Simulation summary

Formula, Space group, Case, Method, Remark, "Change in the relaxed work of separation per Si atom (its segregation energy from the crystal to the new surface, negative if it embrittles) [eV]", Relative change in the relaxed work of separation (from the pure crystal's) [%]
Ir, Fm-3m, "cleavage through a sheet of Si on Ir sites in the (111) plane, 3.91 Si per nm² or 1 per 4 primitive cells of the plane, neutral cell, cut between atomic planes 2.22 Å apart", r²SCAN+rVV10 on r²SCAN geometries, the same calculation in r2SCAN missed its lab check, -0.72, -7.7